Within PBEsol+DMFT, the (100) face of SrCuRhSb2 [No. 129] (4.5 Å slab) is found to have a largest lasting magnetic moment of any d shell in the paramagnetic regime of 0.055 μB, a max. d-shell μ_inst of 1.147 μB and an effective mass enhancement of 1.041.

A neutral V-on-Ti antisite (site 3 of 3) in Ti3VC2P2 [P3m1] (32-atom cell) was studied in PBEsol+DMFT, where its largest lasting magnetic moment of any d shell in the paramagnetic regime equals 0.169 μB and its max. d-shell μ_inst equals 1.791 μB.

Within PBEsol+DMFT, a neutral vacancy on the hafnium sublattice in Ba2HfMoO6 [No. 225] (40 atoms per supercell) is found to have a largest lasting magnetic moment of any d shell in the paramagnetic regime of 0.933 μB and a max. d-shell μ_inst of 1.741 μB.

Within PBEsol+DMFT, Ti4Cu2O [No. 227] is found to have a largest lasting magnetic moment of any d shell in the paramagnetic regime of 0.435 μB and a max. d-shell μ_inst of 1.688 μB.

A (0001)-oriented film of Ir (around 13 angstroms thick, outermost iridium swapped out for ruthenium) was studied in PBEsol+DMFT, where its largest lasting magnetic moment of any d shell in the paramagnetic regime equals 0.173 μB, its max. d-shell μ_inst equals 1.627 μB and its effective mass enhancement equals 1.104.

Within PBEsol+DMFT, MnAl [No. 221] is found to have a largest lasting magnetic moment of any d shell in the paramagnetic regime of 1.976 μB and a max. d-shell μ_inst of 2.574 μB.

A neutral vacancy on the platinum sublattice in Fe3PtNi4 [No. 47] (32 atoms per supercell) was studied in PBEsol+DMFT, where its largest lasting magnetic moment of any d shell in the paramagnetic regime equals 2.684 μB and its max. d-shell μ_inst equals 2.852 μB.

Within PBEsol+DMFT, a neutral Pd vacancy (site 3 of 5) in CrPd14Te [P4/mmm] (32-atom cell) is found to have a largest lasting magnetic moment of any d shell in the paramagnetic regime of 4.429 μB and a max. d-shell μ_inst of 4.502 μB.

The (010) face of FePd5 [No. 65] (5.7 Å slab) was studied in PBEsol+DMFT, where its largest lasting magnetic moment of any d shell in the paramagnetic regime equals 2.985 μB and its max. d-shell μ_inst equals 3.088 μB.

Within PBEsol+DMFT, Co2Pt4AuCu [No. 99] is found to have a largest lasting magnetic moment of any d shell in the paramagnetic regime of 1.455 μB and a max. d-shell μ_inst of 1.847 μB.

Within PBEsol+DMFT, the (11-20) face of FeCoPt [No. 187] (6.1 Å slab) is found to have a largest lasting magnetic moment of any d shell in the paramagnetic regime of 2.808 μB and a max. d-shell μ_inst of 2.948 μB.

RbCrC2O6 [R-3] was studied in PBEsol+DMFT, where its largest lasting magnetic moment of any d shell in the paramagnetic regime equals 2.954 μB and its max. d-shell μ_inst equals 3.091 μB.